DFT results

* Au4P2S6 (C2, monoclinic): optB86b-vdW net spin moment 0.0 μ_B/atom
* Ga3AsS3 (Cm, monoclinic): DFT-r2SCAN net spin moment 0.0 μ_B/atom
* VFeLa2O6 (P2_1/c, monoclinic): r²SCAN+U ρ_calc 6.55 g cm⁻³, E_hull (compound itself excluded from the hull) 2 meV/atom
* ScPtZn2 (Fm-3m): DFT-r2SCAN shear modulus G 44 GPa, elastic modulus 120 GPa
* NbAgBa2O6 (Fm-3m, cubic): DFT-r2SCAN ΔHf -2.4 eV atom⁻¹
* LuMnSi2 (Cmcm): DFT-r2SCAN ΔHf -0.6 eV atom⁻¹
* ScTl2KF6 (R-3, rhombohedral): DFT-HSE06 calculated direct band gap 5.90 eV
* MnBr3 (R3), transition: Curie: r²SCAN+rVV10 fit to orders, mean field MFA Curie temperature from a fit to different magnetic orderings 130 K
* NaTl2InF6 (Fm-3m): PBE0 volume per atom 17 Å^3/atom
* As2S3 (R3c, rhombohedral): vdW-DF-cx net spin moment 0.0 μ_B/atom
* ReMoTa2Se2 (P4mm, tetragonal): DFT-PBE net spin moment 0.0 μ_B/atom
* Cd2Ba3O3S2 (R3m, rhombohedral): r²SCAN+rVV10 ρ_calc 5.38 g cm⁻³, E_hull (compound itself excluded from the hull) 24 meV/atom, E_coh per atom 4.48 eV atom⁻¹